Simulation summary

r²SCAN+rVV10 gives a surface O atom (bonded to Si, and to B of the adsorbate; 0.3 Å below the adsorbate-free surface's top heavy atom) beside the adsorbed product of the step O-H* + B(OEt)3 → O-B(OEt)2* + EtOH on OH-terminated α-cristobalite SiO2(101) bearing 4.9 single Si–OH groups per square nanometer (0.61 nm⁻² coverage) (remark: the product may have lower forms) a length of the O–Si bond of 1.60 Å and a surface–adsorbate O–B bond length of 1.37 Å.
r²SCAN+rVV10 predicts that a surface O atom (bonded to Si, and to Si of the adsorbate; level with the adsorbate-free surface's top heavy atom) beside the adsorbed product of the step O-H* + Si2Cl6 → O-Si(SiCl3)Cl2* + HCl (SiCl3 = trichlorosilyl) on Si0.5Ge0.5(100) surface with OH bound to the Si atom and H to the Ge atom of each dimer, on alternating sides of the row (0.82 nm⁻² coverage) (remark: one random arrangement of the alloy; the product may have lower forms) has a length of the O–Si bond of 1.67 Å and a surface–adsorbate O–Si bond length of 1.60 Å.
RPBE at r²SCAN's lattice gives a Si-on-Ga substitution neighboring an O-on-As substitution in zincblende GaAs in F-43m (defect charge +2, Cs point symmetry) a defect bond length d_O-Si from a single-k-point calculation in the 64-site supercell of 1.656 Å.